Computed values

With HSE06, we obtain for the point defect V_W^{0} (site 1 of 2) in hP16-WB3 (B-rich limit, 48-atom supercell) (remark: doubtful: it includes the strain energy of another functional's geometry) a defect formation energy of 5.54 eV.
Calculations on the (110) surface plane of HfAlC2 (P4/mmm, #123) (13.5 Å thick) with optB88-vdW yield a work function of 4.48 eV.
Calculations on a neutral B interstitial in Rh2Ga5 (P-1) (28-atom cell) with HSE06 yield a density of states within about 0.4 eV of the Fermi level of 0.207 states/eV per atom.
Calculations on the (100) surface plane of LaAuN (P4/nmm, #129) (9.1 Å thick) with PBEsol yield a density of states within about 0.2 eV of the Fermi level of 0.243 states/eV per atom.